[r²SCAN+rVV10] tetragonal TeO2(110)/cubic CoSi2(111), which rearranged (remark: this method missed its lab check): film ε∞,zz (z along the surface normal) = 5.02
[r²SCAN+rVV10] perovskite LaLuO3(100)/fcc Au(110) (remark: this method missed its lab check): film ε∞,zz (z along the surface normal) = 4.44
[r²SCAN+rVV10] Pbca HfO2(010) on I4/mmm WSi2(001) (remark: this method missed its lab check): film ε∞,zz (z along the surface normal) = 4.88
[r²SCAN+rVV10] Fm-3m MgO(100) on Fm-3m TiC(100) (remark: this method missed its lab check): film ε∞,zz (z along the surface normal) = 3.02
[r²SCAN+rVV10] triclinic HfZrO4(110)/fcc Au(100) (remark: this method missed its lab check): film ε∞,zz (z along the surface normal) = 4.83
[r²SCAN+rVV10] cubic SrF2(111)/single-layer InSe (remark: this method missed its lab check): film ε∞,zz (z along the surface normal) = 2.18
[r²SCAN+rVV10] P-3m1 La2O3(0001) on Im-3m Fe(111) (remark: this method missed its lab check): film ε∞,zz (z along the surface normal) = 4.43
[r²SCAN+rVV10] triclinic HfZrO4(001)/cubic TaC(100) (remark: this method missed its lab check): film ε∞,zz (z along the surface normal) = 4.52
[r²SCAN+rVV10] ferroelectric orthorhombic HfO2(100)/cubic ZrN(100) (remark: this method missed its lab check): film ε∞,zz (z along the surface normal) = 4.64
[r²SCAN+rVV10] cubic La2O3(110)/fcc Pt(110) (remark: this method missed its lab check): film ε∞,zz (z along the surface normal) = 4.03
[r²SCAN+rVV10] monoclinic HfZrO4(001)/cubic ZrN(100) (remark: carriers leaked into the film; this method missed its lab check): film ε∞,zz (z along the surface normal) = 4.79
[r²SCAN+rVV10] epitaxial BaTiO3/Ge(001), with 4 added O atoms (remark: not checked against measurements): film ε∞,zz (z along the surface normal) = 5.72
[r²SCAN+rVV10] monoclinic HfZrO4(001)/fcc Cu(100) (remark: carriers leaked into the film; this method missed its lab check): film ε∞,zz (z along the surface normal) = 4.79
[r²SCAN+rVV10] Fd-3m La2Zr2O7(110) on Fm-3m Pd(110) (remark: this method missed its lab check): film ε∞,zz (z along the surface normal) = 4.48
[r²SCAN+rVV10] cubic C(111)/fluorite-type NiSi2(111) (remark: this method missed its lab check): film ε∞,zz (z along the surface normal) = 5.86
[r²SCAN+rVV10] cubic HfO2(110) (distorted by relaxation)/fcc Cu(110) (remark: this method missed its lab check): film ε∞,zz (z along the surface normal) = 4.95
[r²SCAN+rVV10] Pnma YAlO3(110) on P63/mmc Co(10-11) (remark: this method missed its lab check): film ε∞,zz (z along the surface normal) = 3.87
[r²SCAN+rVV10] P63/mmc BN(0001) on Fm-3m Pd(111) (remark: this method missed its lab check): film ε∞,zz (z along the surface normal) = 2.73
[r²SCAN+rVV10] orthorhombic SrZrO3(010)/orthorhombic SrRuO3(010) (remark: this method missed its lab check): film ε∞,zz (z along the surface normal) = 4.25
[r²SCAN+rVV10] orthorhombic CaZrO3(001)/cubic NiAl(110) (remark: this method missed its lab check): film ε∞,zz (z along the surface normal) = 4.29
[r²SCAN+rVV10] trigonal La2O3(0001)/single-layer MoTe2 (remark: this method missed its lab check): film ε∞,zz (z along the surface normal) = 4.42
[r²SCAN+rVV10] P4/nmm LaOBr(001) on P42/mnm RuO2(100) (remark: this method missed its lab check): film ε∞,zz (z along the surface normal) = 4.27
[r²SCAN+rVV10] Pnma LaLuO3(001) on Fm-3m Ni(110) (remark: this method missed its lab check): film ε∞,zz (z along the surface normal) = 4.51
[r²SCAN+rVV10] Fm-3m SrF2(111) on Fm-3m VN(100) (remark: this method missed its lab check): film ε∞,zz (z along the surface normal) = 2.18